DFT results

Mn-Pd compound MnPd2 (#62), neutral vacant Pd site (Va_Pd) (site 2 of 2), 24-site supercell, μ_Mn at the Mn-rich limit | DFT-r2SCAN | ΔE_f 0.97 eV
ordered NbWS0.5Se3.5 (#156), neutral vacant Se site (Va_Se) (site 4 of 7), pure-element reservoirs, 48-atom supercell | PBE+D3(BJ) | ΔE_f 2.51 eV
HfZr2CN2 (P3m1), neutral N vacancy (next to 3 Hf and 3 Zr), 24-atom cell, from the pure elements | DFT-PBE | ΔE_f 3.15 eV
ordered InP0.2As0.8 (#8), neutral interstitial H atom (H_i), pure-element reservoirs, 30-atom supercell | r²SCAN+D3(BJ) (remark: doubtful: it includes the strain energy of another functional's geometry) | ΔE_f 1.29 eV